First-principles data

Within r²SCAN+D3(BJ), ZrSnS3Se (space group Pmn21) is found to have a lattice parameter along the a axis of 3.699 Å, a lattice constant b of 6.501 Å and a c-axis length of 12.01 Å.
Bi substituting for Cu in H2CuSe2O6 (space group P21/c) (1 in 4) was studied in r2SCAN meta-GGA (remark: not the ground state), where its lattice parameter along the a axis equals 5.957 Å, its lattice constant b equals 7.648 Å, its c-axis length equals 8.452 Å, its average distance from the impurity site to the 4 nearest atoms equals 2.316 Å and its ΔV_atom/V_atom equals 6.647 %.
orthorhombic HgZn2S3 (space group No. 36) was studied in HSE06 hybrid DFT, where its lattice parameter along the a axis equals 3.929 Å, its lattice constant b equals 20.70 Å, its c-axis length equals 6.433 Å, its ρ equals 5.429 g/cm^3, its average nearest-neighbor distance equals 2.381 Å and its separation of the closest pair of atoms equals 2.335 Å.
Within r2SCAN meta-GGA, V substituting for Pt in PtN2 (space group Pa-3) (1 in 8) is found to have a lattice parameter along the a axis of 4.834 Å, an average distance from the impurity site to the 6 nearest atoms of 2.077 Å and a ΔV_atom/V_atom of 0.350 %.